DFT results

Within DFT (r2SCAN), trigonal CaGeIrO6 (P-31c, #163) (remark: without LO-TO splitting) is found to have a highest optical phonon frequency at Γ of 730 1/cm.
β-quartz beryllium fluoride was studied in DFT (r2SCAN) (remark: has imaginary modes; without LO-TO splitting), where its highest optical phonon frequency at Γ equals 890 1/cm.
NiCrF6 (R-3) was studied in r2SCAN+U (remark: without LO-TO splitting), where its highest optical phonon frequency at Γ equals 633 1/cm.
Within r2SCAN+U+rVV10, monoclinic Cl6MnRa2 (P2_1/c, #14) (remark: without LO-TO splitting) is found to have a highest optical phonon frequency at Γ of 244 1/cm.